- trisilylamine adsorbed on TiN(111), with a full layer of O in the places of the next N, intact molecule, surface coverage 1.08 nm^-2: r2SCAN+rVV10 (remark: an idealized termination) shortest nonbonded distance from adsorbate Si to surface O 3.16 Å